Task: estimate the PBE0-D3(BJ)//ωB97X-D3(BJ) result for gaseous Mo(O)Et (name: ethyloxomolybdenum) (remark: not checked against measurements).
Answer: vertical ionisation energy (VIE) 7.33 eV and EA (vertical) 0.51 eV

Q: What does r²SCAN-D4//ωB97X-D3(BJ) give for RuO<sub>2</sub>⁻ formation by electron attachment to gas-phase RuO<sub>2</sub>H with loss of a neutral hydrogen atom (remark: not checked against measurements)?
A: The thermodynamic energy threshold E<sub>thr</sub> at 0 K is 0.68 eV.

Task: estimate the optB88-vdW//rev-vdW-DF2 result for MoOI<sub>2</sub>* → MoOI* + I* on the Si-terminated tetragonal MoSi<sub>2</sub>(112) surface (remark: this method puts whole depositions too far uphill).
Answer: surface reaction energy ΔE, each adsorbate in its own cell -0.46 eV

Task: estimate the RPBE result for a calcium interstitial in calcium disilicide (R-3m) (remark: the same calculation in r2SCAN missed its lab check on diffusion in compounds).
Answer: in-plane migration energy E<sub>m</sub> (⊥ c) 0.53 eV and basal-plane diffusion activation energy Q, E<sub>f</sub> + E<sub>m</sub>, stoichiometric composition at 300 °C 4.26 eV

Task: estimate the HSE06-D3(BJ) on r²SCAN+rVV10 geometries result for one O2 molecule on free-standing monolayer 1H-WS2 with two S vacancies, one in each face and as close as they can be (dissociated and chemisorbed) (remark: one such state, which may not be the lowest).
Answer: calculated band gap at Γ for a periodic sheet of 79 atoms 2.23 eV

Q: What does r²SCAN on HSE06 geometries give for Ga on Sn's site in rutile SnO2 (P42/mnm) (charge 0, spin 1/2, about C2v symmetry, nucleus: O with 2 Sn at 2.19 Å and 1 Ga at 2.20 Å, with the most spin) (remark: in a test radical the isotropic part was over 25% off the all-electron value)?
A: The ¹⁷O hyperfine coupling (A<sub>xx</sub> + A<sub>yy</sub> + A<sub>zz</sub>)/3 is -78.9 MHz and the electron–nuclear dipolar coupling constant T for ¹⁷O (A∥ = A<sub>iso</sub> + 2T) is -101 MHz.

Task: estimate the HSE06 + transition-state theory with r²SCAN prefactors result for an O vacancy in amorphous InGaZnO4 of low density (5.24 g/cm³) (168-atom sample no. 8) (remark: a learned potential made the glass; not checked against measurements).
Answer: diffusion activation energy of the defect (charge state +2, 100–400 °C) 1.71 eV and lg(D<sub>0</sub> / cm² s⁻¹), charge state +2, Arrhenius fit over 100–400 °C -1.1

Task: estimate the r²SCAN+rVV10 result for the reaction N-H* + HfCl4 → N-HfCl3* + HCl (first ligand exchange) on GaN(10-10) surface with every top-layer Ga capped by one NH<sub>2</sub> and every top-layer N capped by one H (surface supercell of 0.99 nm²) (remark: this method missed its lab check on barriers; a higher saddle may lie on the way).
Answer: activation energy with respect to the adsorbed reactant 0.94 eV, ΔE‡ measured from the infinitely separated reactants -1.52 eV, E<sub>b</sub>,rev referenced to the adsorbed products 0.47 eV and energetic span δE, max(E<sub>j</sub> − E<sub>i</sub>) with state j after state i, desorption included 2.19 eV

Q: What does optB86b-vdW on r²SCAN geometries give for dissolved Li in TiN (Fm-3m) (rich limits set by the pure elements or spontaneous vacancies, ignoring other compounds) (remark: the same calculation in r2SCAN missed its lab check)?
A: The equilibrium activation energy for diffusion by the Ti vacancy mechanism, relative to its most stable site (Ti-rich limit) is 5.91 eV and the activation energy for Ti-vacancy-mediated diffusion at equilibrium under N-rich conditions, referenced to the most stable site is 3.40 eV.

Task: estimate the PBEsol on r²SCAN geometries result for a palladium atom occupying an aluminum lattice site in titanium trialuminide (I4/mmm) (most stable of the symmetry-inequivalent sites) (remark: not checked against measurements).
Answer: solution energy of Pd relative to bulk Pd and bulk Al -0.25 eV

Q: What does CCSD(T)//ωB97X-D3(BJ) give for the gas-phase dissociation TiH → Ti + H (remark: not checked against measurements; a ground state's spin is unsure)?
A: The 0 K bond dissociation energy is 2.11 eV.

Task: estimate the r²SCAN+rVV10 result for a Pca2_1 ZrO<sub>2</sub> (111) slab in vacuum (5 cation layers) (polar c axis, coverage of 6 H<sub>2</sub>O per 46 Å² on each face) (remark: not checked against measurements).
Answer: average cation–OH bond length for 2-fold coordinated OH on the negative polar surface 2.16 Å, mean Bader charge of μ_2-OH on the face at the negative end of the polarization -0.69 e, mean Bader charge of H2O bound to no cations (at the polarization's negative face) 0.00 e, mean M–(μ_1-H<sub>2</sub>O) distance on the P− side 2.25 Å and average net Bader charge of 1-fold cation-coordinated H<sub>2</sub>O at the negative polar surface 0.00 e